crystal & space group & case & functional & remark & result \\
\hline
zinc blende GaN doped with 16.7% Sc on the cation sites & - & fully relaxed, single Ga40Sc8N48 SQS & r2SCAN+rVV10 & - & mean Bader charge on Ga atoms 1.64 e; mean Bader charge on Sc atoms 1.88 e; mean Bader charge on N atoms -1.68 e \\
La3Ni4Si4 & Immm & r2SCAN structure, axes a < b < c & LAK & - & Fermi velocity averaged over the Fermi surface 3.55 ×10⁵ m/s \\
an isolated pair of neutral Cu and Ta atoms & - & lowest electronic state found, relative to the separate atoms & scalar-relativistic ωB97M-V & not checked against measurements & potential energy of interaction with the atoms 0.8 Å apart 408.9 eV; potential energy of interaction with the atoms 0.9 Å apart 239.2 eV \\
bare TiN(100) & - & reaction butanal → C4H7O* + H* (by C-H scission, on the surface's metal atoms), 1.16 nm² cell & r2SCAN+rVV10 & - & C–H separation at the saddle point for the bond that breaks 1.64 angstrom; lower bound on the imaginary frequency of the transition state 873 1/cm; zero-point energy difference between the transition state and the separated reactants -0.16 eV \\
clean, distorted cubic TaN(100) surface & - & surface Ta atom (bonded to 5 N, and to O of the adsorbate; 0.3 Å below the adsorbate-free surface's top heavy atom; one of 2 alike) beside intact adsorbed MoO2Cl2, adsorbed at an areal density of 0.65/nm² & r2SCAN ΔSCF on r2SCAN+rVV10 geometries & its lab check passed, but had no case like this; the thin slab distorts; the surface is metastable, as it has a lower form; the slab is probably too thin, so it may be 0.4 eV off; its calibration, in a metal, may not carry over & Ta 4f7/2 binding energy (referenced to the Fermi level, calibrated to one measured line) 24.29 eV \\
electron-impact dissociative attachment of PH2I gas forming PHI and H⁻ & - & - & CCSD(T)//ωB97X-D3(BJ) & not checked against measurements & 0 K thermochemical threshold energy 2.53 eV \\
the reaction Al(acac)* → Al* + acac* on Co(0001) & - & acac: acetylacetonate & harmonic transition-state theory on rev-vdW-DF2 & this method missed its lab check on barriers; the barrier may be far too high, as the path may not begin at the reactant's lowest pose & decadic logarithm of the forward rate coefficient in s⁻¹ at 200 °C -5.0; decadic logarithm of the forward rate coefficient in s⁻¹ at 300 °C -2.2; decadic logarithm of the forward rate coefficient in s⁻¹ at 400 °C -0.3; log10 kb (s⁻¹ per site, unit coverages) at 300 °C 10.1 \\
gaseous InMe(NH2) & - & name: amido(methyl)indium & ωB97M-V//ωB97X-D3(BJ) & - & cation energy change on optimisation from the neutral molecule's geometry -1.17 eV \\
free-standing β-Ga2O3 (100) slab (C2/m phase) with 6 cation layers & - & indexed using lattice constants 12.2 × 3.0 × 5.8 Å, uncoated, variable-cell relaxation in plane, as-cut area basis & r2SCAN+rVV10 & not checked against measurements & mean cation q_Bader (cation layer 1 from the surface, two-face average) 1.93 e; mean cation q_Bader (cation layer 2 from the surface, two-face average) 1.96 e; mean cation q_Bader (cation layer 3 from the surface, two-face average) 1.96 e \\
CaCu5-type Cu5Y & #191 & - & DFT (r2SCAN) & not checked against measurements & fraction of the Fermi surface area on open sheets 81 %; fraction of the total Fermi surface area in closed electron pockets 19 %; closed hole pockets, proportion of FS area 1 % \\
S substituting for Mo at the coincidence interface of tetragonal MoSi2(110) with N-terminated wurtzite AlN(000-1) & - & 0.71 nm² of interface per solute atom, surface cell ratio 4:9, relative rotation 0.1°, residual AlN strain -2.8% / -3.1% & RPBE & the same calculation in r2SCAN missed its lab check; an idealized interface, with no sites tried inside the AlN; the conductor would break within itself first; the fracture surfaces are metastable & solute-induced change in the work of separation per solute atom in the Rice-Wang model, solute on the MoSi2 side after fracture (negative = embrittling) -3.90 eV \\
180° domain wall on (100) in polar orthorhombic (Pca21) HfO2 & - & tetragonal mode keeps its sign, polar-layer registry maintained, lattice strain of 0% in a and +3% in b, normal to the polar direction & DFT (r2SCAN) & not checked against measurements & EDW 185.3 mJ/m²; domain-wall migration barrier for a one-step shift of the whole wall, with O staying in its cation tetrahedron 132.3 mJ/m²; polarization step across the wall, oxygen staying in its cation tetrahedron 95.7 μC/cm² \\